Simulation summary

With r2SCAN, we obtain for a dangling bond on nitrogen bridging two silicon atoms, with hydrogen introduced, near the interface of a Si2N2O film on (001)-oriented Si (4.7 Å into the amorphous Si2N2O from interface 2) (remark: one site in one model; a lower structure may be missing; not checked against measurements) a binding energy (positive if bound) relative to interstitial H 4.5 Å into the amorphous Si2N2O (Fermi level at the VBM of Si) of 1.11 eV, a binding energy (positive if bound) relative to interstitial H 4.5 Å into the amorphous Si2N2O (Fermi level at mid-gap of Si) of 1.11 eV and a binding energy (positive if bound) relative to interstitial H 4.5 Å into the amorphous Si2N2O (Fermi level at the CBM of Si) of 1.11 eV.